Computed values

formula, symmetry, method, remark, net spin moment [Bohr magnetons per atom]
Ti4GeN3, P63/mmc, DFT-PBEsol, -, 0.0
weberite-type Na2Te2O7, -, r2SCANh, -, 0.0
Ti3SiN2, P6_3/mmc, DFT-PBEsol, -, 0.0
InS, Pnnm, DFT-r2SCAN, -, 0.0
MgSc2O4, Imma, r2SCAN+rVV10, -, 0.0
Er5Ge3C, P63/mcm, DFT-r2SCAN, 4f moments left out, 0.0
TiTa3B4, Cm, DFT-r2SCAN, -, 0.0
Sc3Ga5O12, Ia-3d, HSE06+D3, -, 0.0